1. trigonal TbRbGeBr6 (space group #149): r²SCAN+rVV10 nearest neighbours (Ge–Br) 2.80 Å, nearest neighbours (Tb–Br) 2.80 Å, nearest neighbours (Rb–Br) 3.36 Å